When a C_O-Ge_Zr pair in baddeleyite (ZrO₂) (charge +1, spin 1/2, on the O site with 4 Zr at a mean 2.21 Å, about C1 symmetry, nucleus: Ge with 3 O at 1.78 to 1.81 Å and 1 C at 1.90 Å, part of the defect, 1.9 Å from the atom with the most spin) is calculated with DD-PBE0 on HSE06 geometries (remark: this charge is never the stable one), the germanium-73 quadrupole coupling constant (QCC) is 78.8 MHz and the spin-up minus spin-down electron count in the atom's Voronoi cell is 0.012 electrons.
When a Ge_Y-Oᵢ pair in bixbyite Y₂O₃ (charge 0, spin 1/2, on the Y site with 6 O at a mean 2.28 Å, about C1 symmetry, nucleus: Ge with 4 O at 1.75 to 1.81 Å, part of the defect, 3.83 Å from the atom with the most spin) is calculated with HSE06 (remark: this charge is never the stable one), the germanium-73 quadrupole coupling constant (QCC) is 31.3 MHz, the EFG asymmetry parameter η is 0.34, the spin-up minus spin-down electron count in the atom's Voronoi cell is 0.010 electrons, the s-orbital spin population in the atom's PAW sphere is 0.004 electrons, the spin-up minus spin-down p occupation in the atom's PAW sphere is 0.008 electrons and the atomic d spin population ρd (PAW sphere) is 0.002 electrons.
When a Hf_Ge-V_O pair in α-quartz GeO₂ (P3₁21) (charge +1, spin 1/2, about C1 symmetry, nucleus: Ge with 4 O at 1.73 to 1.75 Å, 3.19 Å from the atom with the most spin) is calculated with HSE06 (remark: this charge is never the stable one), the germanium-73 quadrupole coupling constant (QCC) is 9.32 MHz, the EFG asymmetry parameter η is 0.81, the spin-up minus spin-down electron count in the atom's Voronoi cell is 0.013 electrons, the s-orbital spin population in the atom's PAW sphere is 0.007 electrons, the spin-up minus spin-down p occupation in the atom's PAW sphere is 0.008 electrons and the atomic d spin population ρd (PAW sphere) is 0.001 electrons.
When a Ge_Al-Y_Al pair in AlN (charge 0, spin 1/2, about C1 symmetry, nucleus: Ge with 4 N at 1.91 to 1.96 Å, part of the defect and with the most spin) is calculated with PBEsol on HSE06 geometries (remark: this charge is never the stable one; the sign means little, as η is near 1), the germanium-73 quadrupole coupling constant (QCC) is 16.2 MHz.
When Ge on Al's site next to Zr on Al's site in α-Al2O3 (R-3c) (charge +1, spin 1/2, about C3 symmetry, nucleus: Ge with 3 O at 1.82 Å, part of the defect and with the most spin) is calculated with HSE06 (remark: this charge is never the stable one), the germanium-73 quadrupole coupling constant (QCC) is 18.7 MHz, the EFG asymmetry parameter η is 0.00, the spin-up minus spin-down electron count in the atom's Voronoi cell is 0.378 electrons, the s-orbital spin population in the atom's PAW sphere is 0.259 electrons, the spin-up minus spin-down p occupation in the atom's PAW sphere is 0.110 electrons and the atomic d spin population ρd (PAW sphere) is 0.005 electrons.